The reaction O-SiH3* + N2O → O-SiH2(OH)* + N2 (oxidant's insertion; following O-H* + SiH3(NiPr2) → O-SiH3* + HNiPr2; the grafted Si is bonded to one O of the surface) on α-cristobalite SiO2(101) with single silanols (one OH per surface Si) at 4.9 per nm² (1.63 nm² cell) was studied in RPBE//r²SCAN+rVV10 (remark: not checked against measurements), where its ΔE_ads before reaction (negative if bound) equals 0.06 eV, its reaction energy ΔE, separated reactants → separated products equals -3.65 eV, its energy change from the separated reactants to the separated products, at the energetically preferred site found equals -3.80 eV, its ΔE_rxn from the separated reactants to the adsorbed products, prior to desorption equals -3.54 eV and its ΔE_des of the gaseous product equals -0.11 eV.
The etch step (*Si)2(*SiF)Si• + CH3F(g) → (*Si)2(*SiF)SiF + CH3(g) (the dangling bond taking F from CH3F) on Si(100)-(2×1) surface with every surface dimer terminated by one F per atom (1.18 nm² cell) was studied in rev-vdW-DF2//r²SCAN+rVV10 (remark: not checked against measurements), where its adsorption energy of the reactant in the initial state, negative when bound equals -0.40 eV, its overall reaction energy, separated reactants to separated products equals -0.68 eV, its ΔE_rxn (separated reactants → adsorbed products, before desorption) equals -0.82 eV and its energy change on desorption of the gaseous product equals 0.15 eV.